Compound & Case & Theory & Remark & O 1s XPS peak position in binding energy (E$_{F}$ = 0, calibrated to one measured peak) [eV] \\
\hline
stack of ZrO$_{2}$ (monoclinic, (010) orientation) between TiN(001) electrodes with its oxygen content raised by 5.5 atoms/nm² & added O atom (bonded to 3 Zr at 2.08 to 2.10 Å; 4.3 Å into the monoclinic ZrO2(010) from the electrode's outer plane) at interstitial O (4.3 Å into the monoclinic ZrO2(010) from the electrode's outer plane) in a stack & PBEsol ΔSCF on r2SCAN geometries & atoms' shifts narrowly missed their lab check; one small model of the interface; includes a wider rearrangement of the stack; the oxide's binding energies are probably too high & 530.54 \\